Computed values

bare Ru(0001), RuO4 adsorbed on a full inhibitor layer of hexafluoroacetylacetone (enol) (bound by Hhfac → C5HO2F6* + ½ H2; 2.5 per nm²), 1.57 nm² cell by optB88-vdW//r²SCAN+rVV10 (remark: not checked against measurements; it binds more strongly between the inhibitors) → molecular adsorption energy, E(surface + molecule) − E(surface) − E(molecule) -0.38 eV
a single Ru adatom on Co(0001) with Ru in a quarter of its top layer by RPBE (remark: the same calculation in r2SCAN+rVV10 missed its lab check on metal adatoms; the added element's arrangement is assumed) → atomic adsorption energy with respect to the isolated atom (negative means binding) -4.284 eV
reduced-density amorphous InGaZnO₄ (ρ = 5.53 g cm⁻³), Ga atom (neighbours O at 1.82, 1.84, 1.85 and 1.99 Å; nearest metal Zn at 3.13 Å; 2.27 Å from the defect) at an O vacancy (charge +2; the missing O was bonded to 1 Ga and 2 Zn; nearest metals Zn at 2.2 Å, Ga at 2.3 Å, Zn at 2.5 Å, Zn at 3.1 Å and Ga at 3.7 Å) by r²SCAN ΔSCF (remark: not checked against measurements; a learned potential made the glass; without the cell's charged background, about 0.2 eV higher per unit of positive charge) → Ga 2p core-level shift (CLS) from the mean Ga binding energy in the pristine film 0.06 eV
GaN, migration of the B interstitial, path: the lowest for long-range travel within one plane, charge +3 by HSE06 (remark: a rival form or path lies close; not checked against measurements) → pressure derivative of the migration barrier, dE_m/dP 1.1 Å3, rate of change of the diffusion barrier with equibiaxial tensile strain in the (001) plane -58 meV/%, minimum strain derivative of the migration barrier over orientations, uniaxial stress along [100] (tensile strain positive) -61 meV/%, largest (most positive) strain coefficient of the migration energy among orientations, under uniaxial tension along [100] 27 meV/%
α-cristobalite SiO2(101) with 4.9 single silanols per nm², F atom (in F4P; bonded to P; F-P 1.60 Å; one of 2 alike) of reacted PF5 (split into F4HOP (with OH from the slab, with no bond to the surface) and F (on Si)), coverage 0.61 per nm² by r²SCAN ΔSCF on r²SCAN+rVV10 geometries (remark: its lab check passed, but had no case like this; other products may be lower) → F 1s core-electron binding energy (CEBE) from the adsorbate-free substrate's vacuum level on a scale anchored to one measured line 692.61 eV
gas-phase EI fragmentation IrO₂Cl + e⁻ → [IrOCl]⁺ + O + 2e⁻ by B2GP-PLYP-D3(BJ)//ωB97X-D3(BJ) (remark: not checked against measurements; spin-contaminated) → reaction threshold energy from thermochemistry at 0 K 15.25 eV
dissociation of PbI₃ into PbI₂ and I in the gas phase by ωB97M-V//ωB97X-D3(BJ) (remark: not checked against measurements) → 0 K bond dissociation energy 0.51 eV
O-vacancy defect near the interface of an amorphous Al₂O₃ film on amorphous In₃GaZn₂O₈, 1.4 Å into the amorphous Al2O3 from interface 2, total charge +1, reaction: H in the O vacancy → the vacancy + H on a nearby anion by r²SCAN + harmonic transition-state theory (remark: one path at one site in one model; only H's modes are counted; no tunnelling; not checked against measurements) → forward kinetic isotope effect, kH/kD, at 125 °C 1.6, forward kinetic isotope effect, kH/kD, at 400 °C 1.5
SiH₂Cl₂ adsorbed on TiN(111) with a full monolayer of O at the next N lattice sites and 1/3 ML H bonded to the O, non-dissociative adsorption, θ = 1.08 nm⁻² by r²SCAN+rVV10 (remark: an idealized termination) → energy cost of deforming the surface to its adsorbed geometry 0.01 eV, molecular deformation energy on adsorption 0.00 eV, ΔE_int of the deformed adsorbate and slab -0.48 eV, nonlocal vdW term of the adsorption energy -0.29 eV, ΔE_ZPE on adsorption 0.02 eV, highest-frequency harmonic mode of the adsorbate 2285 1/cm
gaseous AgO, name: silver monoxide by ωB97M-V//ωB97X-D3(BJ) → Ag 5s component of the MO hosting the attached electron after geometry relaxation of the anion 76 %, O 2p component of the MO hosting the attached electron after geometry relaxation of the anion 6 %, portion of the geometry-optimised anion's extra-electron orbital falling outside the shells occupied in the free atoms 16 %, r.m.s. radius of the attached electron's orbital in the geometry-optimised anion 2.3 angstrom
polar o-phase (Pca21) Hf₀.₅Zr₀.₅O₂ containing uncompensated O vacancies at a site concentration of 1.56%, uniform switching with polar-spacer interchange, (001) film, ε_biax = -2%, one quasirandom Hf₁₆Zr₁₆O₆₃ cell by r2SCAN (remark: the same calculation in r2SCAN+rVV10 missed its lab check; real films switch at far lower fields) → theoretical intrinsic coercivity from the steepest slope of the polarization-reversal path, forward 14.8 MV/cm, intrinsic coercive field from the maximum slope of the switching path, backward 12.9 MV/cm
S at the Σ3 (111)[1-10] symmetric tilt grain boundary (coherent twin) in fcc Rh, substituting for Rh, 1.33 solute atoms per nm² by r²SCAN + Landauer transport (remark: this method missed its lab check on pure metals' clean boundaries; may not be converged) → solute contribution to the specific grain boundary resistance 0.0969 fΩ m², AR 0.171 fΩ m², ⟨R⟩, average electron reflection probability 27.4 %, Landauer conductance per unit area 1.606 ×10¹⁵ S/m²
SiI₂N(C(CH₃)(NCH₃))(CH₃) adsorbed on Si-terminated NiSi₂(111) by rev-vdW-DF2 (remark: this method missed its lab check) → formation energy relative to CH₄(g), NH₃(g), SiH₄(g), HI(g) and H₂(g) 0.93 eV
Os (space group No. 194), free-standing wire, 1.23 nm across and running along [2-1-10],, longitudinal transport at 300 K, 23 atoms per period by PBEsol + non-self-consistent spin-orbit coupling on rescaled r²SCAN geometries (remark: not checked against measurements; functionals differ widely on its moments; its moments gain little, and may vanish with more k-points) → G_ball 19.5 G₀, Sharvin conductance per unit area 1.29 ×10¹⁵ S/m², per-area ballistic conductance ratio (G/A)/(G/A)_bulk 1.14, electrical conductivity normalized to the bulk value for the same constant relaxation time 0.719
[Ni(C₂O₄)(OH)(H₂O)₃]⁻ in aqueous solution, octahedral, triplet, ligand bound by 2 carboxyl O; ligand, in any protonation state: oxalate by B3LYP-D4/C-PCM with no outer waters → harmonic wavenumber of the highest-frequency mode 3828 1/cm
the gas-phase reaction SnF2 → SnF + F by CCSD(T)//PBE0-D3(BJ) (remark: spin-orbit coupling is treated only roughly) → enthalpy of bond dissociation at 298 K 503.4 kJ mol⁻¹
gas-phase dissociative electron attachment e⁻ + GaH(OEt) → GaH⁻ + OEt by PBE0-D3(BJ)//ωB97X-D3(BJ) (remark: not checked against measurements; a structure keeps a stray imaginary mode) → reaction threshold energy from thermochemistry at 0 K 2.03 eV
amorphous Ta₂O₅ with 4.7 OH/nm², reaction O-[C5H13O2Si]* + Hf(NMe2)4 → O-Hf(NMe2)3* + [C5H13O2Si]NMe2 (Hf(NMe2)4 = tetrakis(dimethylamido)hafnium) at a full inhibitor layer of trimethoxy(propyl)silane (bound by Si(nPr)(OMe)3 + H* → SiC5H13O2* + CH4O; 1.6 per nm²), 1.27 nm² supercell by optB88-vdW//r²SCAN+rVV10 (remark: not checked against measurements; one patch of a glass that a learned potential made; other bonds change too; the slab has a lower form) → energy of the adsorbed products relative to the separated reactants -0.83 eV
Si(100)-(2×1) with coadsorbed OH and H (one pair per dimer, all OH along one edge of the dimer row), band of the Si-H stretch of SiH bonded to three Si (4 modes per cell), cell area 1.2 nm² by r²SCAN+rVV10 → intensity-weighted harmonic frequency ΣI_iω_i/ΣI_i 2152 1/cm, Morse-corrected vibrational frequency 2070 1/cm, harmonic frequency with H replaced by D 1548 1/cm
the reaction HCN* → CN* + H* on N-terminated ε-TaN(10-11) by optB88-vdW//rev-vdW-DF2 (remark: the same calculation in rev-vdW-DF2 missed its lab check) → intrinsic activation energy of the surface step, from the adsorbed reactant 1.03 eV, transition-state energy relative to the gas-phase reactant -2.21 eV
4H-SiC, O interstitial, 4H stacking, Q = +1 e, electron spin 1/2, symmetry ≈ Cs by DD-PBE0 on HSE06 geometries → combined contribution of all carbon atoms to the net spin magnetisation 0.86 electrons, combined contribution of all oxygen atoms to the net spin magnetisation 0.05 electrons, combined contribution of all silicon atoms to the net spin magnetisation 0.08 electrons
reaction SiFClBrI(g) + e⁻ → SiFBrI⁻(g) + Cl(g) by CCSD(T)//ωB97X-D3(BJ) (remark: not checked against measurements) → reaction threshold energy from thermochemistry at 0 K 1.56 eV
the gas-phase dissociative ionization e⁻ + IrCp(NCMe) → Ir(NCMe)⁺ + Cp + 2 e⁻, NCMe: acetonitrile by PBE0-D3(BJ)//ωB97X-D3(BJ) (remark: not checked against measurements) → reaction threshold energy from thermochemistry at 0 K 10.39 eV
bare tungsten(110), tetrakis(dimethylamido)molybdenum adsorbed, 1.13 nm² supercell by transition-state theory on rev-vdW-DF2//r²SCAN+rVV10 (remark: this method missed its lab check on desorption; a lower, reacted state exists; the adsorbed molecule has a nearly broken bond) → Arrhenius desorption activation energy of the intact molecule at 250 °C 4.23 eV, log10[k_des,mol (s⁻¹)] at 150 °C -27.4, log10[k_des,mol (s⁻¹)] at 250 °C -17.8, log10[k_des,mol (s⁻¹)] at 350 °C -11.2, log10[k_des,mol (s⁻¹)] at 450 °C -6.5
platinum cluster (n = 2) on a graphene support, lowest-energy isomer identified, without surface reaction by rev-vdW-DF2 (remark: the same calculation in r2SCAN+rVV10 missed its lab check; the program warned about an electronic state) → cluster binding energy per atom with respect to atoms in vacuum (> 0 if bound) 2.52 eV
cubic BAs (space group F-43m), interstitial Ta by r2SCAN → nearest-neighbor Ta-B distance (charge state -1) 2.13 angstrom
NiAl (space group Pm-3m), In migration by the vacancy mechanism, on Al's site, paired with a vacancy of Al, rich limits set by the pure elements or spontaneous vacancies, ignoring other compounds by RPBE on r²SCAN geometries (remark: the same calculation in r2SCAN missed its lab check; an upper bound; diffusion in real samples may be far faster) → diffusion activation energy at the equilibrium vacancy concentration under Ni-rich conditions 2.35 eV, diffusion activation energy at the equilibrium vacancy concentration under Al-rich conditions 3.39 eV
amorphous In-Zn oxide (In:Zn = 1:3), O atom (neighbours Zn at 1.99 Å (which has 4 O), In at 2.06 Å (4 O), In at 2.18 Å (5 O), In at 2.44 Å (5 O); 2.7 Å from the defect) at an O vacancy (charge 0; the missing O was bonded to 2 In and 1 Zn; nearest metals Zn at 1.6 Å, In at 1.9 Å, In at 2.3 Å, Zn at 2.7 Å and Zn at 3.1 Å) by LAK on r²SCAN geometries (remark: such values missed their lab check; a learned potential made the glass; it may ionize in a larger cell) → ¹⁷O QCC (C_Q) -1.63 MHz, asymmetry parameter η of the electric field gradient tensor 0.47
gas-phase dissociation hfac → CF3C(O)CHCO + CF3, parent molecule: the neutral radical of the hexafluoroacetylacetonato ligand by B2GP-PLYP-D3(BJ)//ωB97X-D3(BJ) (remark: not checked against measurements) → 0 K bond dissociation energy 0.72 eV
the reaction Mo(NH3)F4* → Mo(NH2)(HF)F3* on Mo/N-terminated β-Mo2N(001) by r²SCAN+rVV10//rev-vdW-DF2 (remark: the same calculation in rev-vdW-DF2 missed its lab check; may include the slab's own magnetism) → intrinsic activation energy of the surface step, from the adsorbed reactant 1.18 eV
Hf on Mo's site in free-standing monolayer 2H-MoTe2 by rev-vdW-DF2 (remark: not checked against measurements) → E^f[D^0] with hcp Hf and bcc Mo as reservoirs -0.52 eV
bare copper(111), reaction SiMe2(nBu)(NMe2) → C8H20NSi* + H* (by C-H scission; SiMe2(nBu)(NMe2) = butyl(dimethylamino)dimethylsilane), in-plane cell area 1.48 nm², pressure of the gas 10 Pa by transition-state theory on r²SCAN+rVV10 (remark: this method missed its lab check on sticking probabilities; a lower path may exist) → Arrhenius parameter Ea for the rate constant from the adsorbed state at 250 °C 1.03 eV, log10 of the first-order pre-exponential factor for reaction of the adsorbed species in s⁻¹ at 250 °C 12.0, decadic logarithm of the rate coefficient in s⁻¹ for reaction out of the adsorbed state at 250 °C 2.1, log10(k_rev/s⁻¹) at 250 °C 4.5, log10 of the fraction of impinging molecules that react at 250 °C -5.1